First-principles data

* orthorhombic GeO2 (No. 40): r2SCAN Pugh's ductility index (B/G) 1.48, longitudinal wave velocity 4.05 km s⁻¹, transverse wave speed cT 2.42 km s⁻¹, average speed of sound 2.67 km s⁻¹, ΘD 314 K, κph,min 0.77 W/m-K; vs experiment: GeO2 (amorphous): longitudinal speed of sound 3.61 km/s (290 K); GeO2 (rutile, P42/mnm): transverse speed of sound 4.902 km/s (293 K, Hill average of single-crystal elastic constants, ultrasonic pulse); GeO2 (tetragonal, P42/mnm): Debye temperature 870 K
* cubic MgNiCuZn (No. 216): r2SCAN (remark: metallic, and in good metals electrons carry most of the heat) Pugh's ductility index (B/G) 2.94, longitudinal wave velocity 4.98 km s⁻¹, transverse wave speed cT 2.41 km s⁻¹, average speed of sound 2.71 km s⁻¹, ΘD 343 K, κph,min 0.99 W/m-K